Relaxed structures from a DFT study of the reaction RhF6* → RhF5* + F* on Al/Rh-terminated RhAl(110) precovered with 4.0 C2H5 per nm²

They can include metastable forms and reference structures, such as a clean host or a free molecule. Learned potentials proposed many of the starting structures, and made any amorphous part.

A slab (Al32C8H20Rh32), relaxed in rev-vdW-DF2 with the first 32 atoms held:
92
Lattice="10.3569 0 0 -3.4523 9.7646 0 0 0 25" pbc="T T F"
Rh 0.863 1.221 6
Al 3.452 1.221 6
Rh 6.042 1.221 6
Al 8.631 1.221 6
Al 0 3.662 6
Rh 2.589 3.662 6
Al 5.178 3.662 6
Rh 7.768 3.662 6
Rh -0.863 6.103 6
Al 1.726 6.103 6
Rh 4.315 6.103 6
Al 6.905 6.103 6
Al -1.726 8.544 6
Rh 0.863 8.544 6
Al 3.452 8.544 6
Rh 6.042 8.544 6
Al 0 0 8.114
Rh 2.589 0 8.114
Al 5.178 0 8.114
Rh 7.768 0 8.114
Rh -0.863 2.441 8.114
Al 1.726 2.441 8.114
Rh 4.315 2.441 8.114
Al 6.905 2.441 8.114
Al -1.726 4.882 8.114
Rh 0.863 4.882 8.114
Al 3.452 4.882 8.114
Rh 6.042 4.882 8.114
Rh -2.589 7.324 8.114
Al 0 7.324 8.114
Rh 2.589 7.324 8.114
Al 5.179 7.324 8.114
Rh 0.85 1.237 10.193
Al 3.45 1.213 10.242
Rh 6.028 1.237 10.194
Rh 2.603 3.653 10.184
Rh 7.765 3.662 10.201
Rh -0.889 6.114 10.182
Al 1.728 6.104 10.23
Rh 4.338 6.091 10.18
Rh 0.864 8.544 10.173
Al 3.46 8.544 10.237
Rh 6.068 8.524 10.183
Al 8.632 1.222 10.274
Al 5.178 3.648 10.302
Al 0.001 3.668 10.269
Al 6.903 6.093 10.308
Al -1.727 8.539 10.258
Rh 0.898 4.908 12.226
Rh 2.608 7.314 12.234
Rh -0.86 9.732 12.224
Rh 4.324 9.746 12.245
Rh 4.27 2.315 12.342
Al -0.002 0.007 12.376
Al 6.915 2.422 12.41
Rh -0.828 2.462 12.41
Al 1.749 2.459 12.409
Rh 6.035 4.827 12.397
Al -1.726 4.878 12.381
Al 3.474 4.898 12.372
Al 0.026 7.309 12.394
Al 5.184 7.318 12.397
Rh -2.565 7.354 12.41
Al 1.761 9.715 12.399
C 3.169 2.33 14.315
H 2.112 2.684 14.442
C 5.447 5.062 14.502
C -0.733 2.491 14.608
C -2.34 7.4 14.59
H 2.781 0.197 14.694
H 4.353 5.036 14.672
H 3.721 3.16 14.777
H 5.74 6.082 14.791
H -0.004 1.722 14.906
H 7.801 6.369 14.902
H -1.288 7.592 14.852
H 8.648 2.121 14.955
H 0.589 4.214 14.977
H -1.124 4.6 15.107
H 6.058 8.246 15.148
H -2.978 9.425 15.136
C 3.307 1.056 15.155
H 5.834 3.018 15.198
H 4.362 0.765 15.266
C -0.384 3.806 15.3
C 6.124 4.055 15.427
H 7.219 4.109 15.352
C 7.132 8.374 15.363
H 2.882 1.194 16.167
H -0.343 3.669 16.399
H 5.857 4.254 16.482
H 7.266 8.243 16.455
